Crystal & Symmetry & System & Functional & Volume [Å³ per atom] \\
\hline
C3 N3 Nb1 Ti5 & P3m1, no. 156 & -1% [1$\bar{1}$00] uniaxial strain & GFN1-xTB (tight binding) & 8.9 \\